First-principles data

crystal; case; method; remark; nearest-neighbour Si_ads–Ru_surf distance [angstrom]; nearest-neighbour H_ads–Ru_surf distance [angstrom]; nearest-neighbour I_ads–Ru_surf distance [angstrom]; maximum I-Si bond length within the adsorbate [angstrom]; maximum Si-H bond length within the adsorbate [angstrom]
SiH2I2 adsorbed on Ru/Si-terminated CsCl-type RuSi(110) precovered with 3.1 PF3 per nm²; 0.97 nm² cell; rev-vdW-DF2; it may split as it lands; 2.40; 1.65; 2.77; 2.61; 1.90